Compound, Case, Functional, Remark, Initial-state O 1s binding-energy shift (relative to its element's mean in the defect-free film) [eV], Initial-state O 1s binding-energy shift (relative to the same atom without the defect) [eV]
amorphous InGaZnO4 (cooled at 3 K/ps), "O atom (bonded to 2 In and 1 Ga; 3.82 Å from the defect) at an O vacancy (charge +2; the missing O was bonded to 1 Ga and 2 Zn; nearest metals Ga at 2.0 Å, Zn at 2.1 Å, Zn at 2.7 Å, Ga at 3.1 Å and Ga at 3.1 Å)", r²SCAN, "not checked against measurements; a learned potential made the glass; the structure isn't a minimum in HSE06; includes a lasting rearrangement of the glass; without the cell's charged background, about 0.2 eV higher per unit of positive charge; with the core hole its sign may differ", -0.28, 0.10